Calculated properties

Calculations on LiZrSe₂ (space group P3̄m1) (uniaxial strain ∥ [0001]: +1.5%) with LDA (remark: without LO-TO splitting) yield an ω_max(Γ) of 327 1/cm.
With r2SCAN, we obtain for GaAl₃P₃N (space group Pmm2) a hole effective mass (harmonic mean over directions) of 0.360 mₑ.